Calculated properties

We ran DFT (PBEsol) on ZrSiO4 in F-43m (-0.5% biaxial strain in the (110) plane) and found that its energy relative to the unstrained cell is 0.383 meV/atom and its mean in-plane stress, positive in tension is -0.526 GPa.